Simulation summary

Formula & Space group & Case & Functional & Remark & Result \\
\hline
VSe2 & - & sheet & PBEsol & - & WF 5.14 eV \\
Ti$_3$CN$_2$ (10$\bar{1}$0) surface & P$\bar{3}$m1 & 10.4 Å thin film & SevenNet-l3i5 (machine-learned potential) & - & surface energy per unit area 2.83 J m⁻² \\
NaLiCl$_2$ & R$\bar{3}$m & - & PBE+D3(BJ) & doubtful: it includes the strain energy of another functional's geometry & E$_{form}$ -1.98 eV atom⁻¹ \\
CoPtGeSi & Pmc21 & (010) surface, 12.1 Å film & r2SCAN+rVV10 & - & WF 4.71 eV \\
In$_2$Ga$_2$AsP$_3$ & Pm & - & PET-OMat-S (machine-learned potential) & - & energy of mixing ΔE$_{mix}$ (reference states: InGaP$_2$ and InGaAs$_2$, both in space group Pmc21) 0.959 meV/atom \\
MgCdSe2 & R3m & (11-20) surface, 8.6 Å film & PBE+D3(BJ) & - & electron affinity 4.00 eV \\
Mo$_2$S$_3$Se & Pmn2$_1$ & neutral Mo vacancy (next to 3 S and 3 Se), 24-atom supercell, referenced to the pure elements & revTPSS & doubtful: it includes the strain energy of another functional's geometry & formation energy 5.91 eV \\
Sb$_2$Se$_2$Te & R3m & freestanding sheet, 1-layer slab & rev-vdW-DF2 & doubtful & electron affinity 4.98 eV \\
In$_6$Se$_5$S & Cm & freestanding sheet, 1-layer slab & r2SCAN+D3(BJ) & - & cleaving energy 0.25 J m⁻² \\
PtSeTe & P-3m1 & Rh substituting for Pt (next to 6 Te), 1 in 8 & r2SCAN+rVV10 & doubtful: it includes the strain energy of another functional's geometry & energy of substitution -0.19 eV \\
Si$_6$C$_5$Ge & P1 & neutral Si vacancy (site 2 of 6), 36-atom supercell, referenced to the pure elements & PBEsol & - & formation energy 5.72 eV \\
SnGeSi$_4$N$_8$ & Pm & neutral Ge-on-Si antisite defect (site 2 of 4), calculated in a cell of 28 atoms & PBE & - & average nearest-neighbor outward relaxation at the defect site 0.082 Å; displacement d$_{max}$ of the most displaced host atom 0.090 Å \\